Simulation summary

Q: What does DFT-r2SCAN give for hexagonal close-packed lanthanum metal?
A: The DOS near EF (about ±0.2 eV) is 1.684 states/eV per atom and the avg. Fermi velocity vF is 3.653 10⁵ m/s.